| Formula | System | Method | Remark | Result |
|---|---|---|---|---|
| Ti substituting for Si at the coincidence interface of C54 TiSi2(001) with N-terminated TiN(111) | substituting on the most open Si site, one antisite atom per 1.38 nm², matched at 7:19 surface cells, rotated by 4.2°, TiN strained by -3.1% and -3.6%, with a the shortest axis and c the longest | DFT (r2SCAN) | not checked against measurements; an idealized interface, with no sites tried inside the TiN | solute segregation energy, referenced to a substitutional site in bulk TiSi₂ (negative values favour segregation) -2.75 eV |
| Mn substituting for Ti at the coincidence interface of C54 TiSi₂(001) with bcc Ta(110) | substituting on the most compressed Ti site, one solute atom per 1.18 nm², matched at 6:15 surface cells, rotated by 10.7°, Ta strained by 1.6% and 0.2%, with a the shortest axis and c the longest | DFT (r2SCAN) | not checked against measurements; an idealized interface, with no sites tried inside the Ta | solute segregation energy, referenced to a substitutional site in bulk TiSi₂ (negative values favour segregation) -0.11 eV |
| Mo_Ti at the coherent C54-TiSi₂(001)/O-terminated SiO₂(0001) (α-quartz) interface | area per solute 0.59 nm², commensurate at 1:1 surface cells, twist angle of 0.1°, in-plane strains of -2.9% and -3.4% in SiO₂, lattice axes labelled a < b < c | DFT (r2SCAN) | not checked against measurements; an idealized interface, with no sites tried inside the SiO2 | solute segregation energy to the energetically preferred site from a substitutional site in bulk TiSi₂ (negative if bound) 0.14 eV |
| Mg_Si substitutional defect at the (131) twin boundary in C54-type TiSi₂ | one solute atom per 0.73 nm², substituted for Si lying 1.5 Å from the boundary plane, a and c taken as the shortest and longest axes | DFT (r2SCAN) | not checked against measurements | solute segregation energy, referenced to a substitutional site in bulk TiSi₂ (negative values favour segregation) -0.47 eV |
| substitutional Mn on a Ti site at the C54 TiSi₂(001)/Si-terminated 3C-SiC(111) coincidence interface | substituting for Ti 3.4 Å from the interface plane, 1 solute per 0.59 nm², 3:7 surface-cell match, 10.7° rotation, SiC strained 1.6% and 1%, a < b < c setting | DFT (r2SCAN) | not checked against measurements; an idealized interface, with no sites tried inside the SiC | solute segregation energy, referenced to a substitutional site in bulk TiSi₂ (negative values favour segregation) -0.52 eV |
| Sb substituting for Si at the coincidence interface of C54 TiSi2(001) with two sheets of graphene | one solute atom per 0.59 nm², matched at 1:4 surface cells, rotated by 0.1°, graphene strained by -2.8% and -3.4%, with a the shortest axis and c the longest | r2SCAN+rVV10 | not checked against measurements; an idealized interface, with no sites tried inside the graphene | solute segregation energy to the energetically preferred site from a substitutional site in bulk TiSi₂ (negative if bound) -1.44 eV |